Calculated properties

## Ti2CoCu [P4/mmm], +1% uniaxial strain along [100]
revPBE results
D(E) averaged from about 0.2 eV below to about 0.2 eV above E_F: 1.151 states/eV per atom
average v_F: 2.648 10⁵ m/s